compound & system & method & remark & result \\
\hline
GaN (gallium nitride) & Be_Ga-Vac_Ga complex, net spin 2 μB at charge 0 and 3 μB at charge -1 & DD-r2SCAN & the same atoms are lower as another defect; may be a broken-symmetry spin state; the spin is unsure; such values missed their lab check & structural relaxation energy of the q = 0 state from the atomic positions of the q = -1 state 0.62 eV; Huang–Rhys factor in charge state 0, starting from the geometry of charge state -1 16; effective mode energy in charge state 0, one-dimensional 0/-1 configuration coordinate 34 meV; structural relaxation energy of the q = -1 state from the atomic positions of the q = 0 state 0.49 eV; Huang–Rhys factor in charge state -1, starting from the geometry of charge state 0 12; effective mode energy in charge state -1, one-dimensional 0/-1 configuration coordinate 32 meV \\
baddeleyite-type HfO₂ & C_O-La_Hf complex, on the O site with 4 Hf neighbours at a mean 2.20 Å, net spin 0 μB at charge -1 and 1 μB at charge -2, in a metastable form at charge -1 & HISS & a lower electronic state was found; such values missed their lab check & structural relaxation energy of the q = -1 state from the atomic positions of the q = -2 state 0.92 eV; Huang–Rhys factor in charge state -1, starting from the geometry of charge state -2 26; effective mode energy in charge state -1, one-dimensional -1/-2 configuration coordinate 28 meV; structural relaxation energy of the q = -2 state from the atomic positions of the q = -1 state 0.92 eV; Huang–Rhys factor in charge state -2, starting from the geometry of charge state -1 26; effective mode energy in charge state -2, one-dimensional -1/-2 configuration coordinate 28 meV \\
GaAs (gallium arsenide) & Asᵢ, net spin 1 μB at charge 0 and 0 μB at charge -1, in a metastable form at charge 0 & HISS & such values missed their lab check & structural relaxation energy of the q = 0 state from the atomic positions of the q = -1 state 0.33 eV; Huang–Rhys factor in charge state 0, starting from the geometry of charge state -1 35; effective mode energy in charge state 0, one-dimensional 0/-1 configuration coordinate 9 meV; structural relaxation energy of the q = -1 state from the atomic positions of the q = 0 state 0.40 eV; Huang–Rhys factor in charge state -1, starting from the geometry of charge state 0 29; effective mode energy in charge state -1, one-dimensional 0/-1 configuration coordinate 13 meV \\
4H-SiC & Vac_Si-Fᵢ complex, on the hexagonal site of Si, net spin 1 μB at charge 0 and 2 μB at charge -1 & DFT (r2SCAN) & the spin is unsure; may be a broken-symmetry spin state; such values missed their lab check & structural relaxation energy of the q = 0 state from the atomic positions of the q = -1 state 0.24 eV; Huang–Rhys factor in charge state 0, starting from the geometry of charge state -1 3.4; effective mode energy in charge state 0, one-dimensional 0/-1 configuration coordinate 57 meV; structural relaxation energy of the q = -1 state from the atomic positions of the q = 0 state 0.23 eV; Huang–Rhys factor in charge state -1, starting from the geometry of charge state 0 3.3; effective mode energy in charge state -1, one-dimensional 0/-1 configuration coordinate 56 meV \\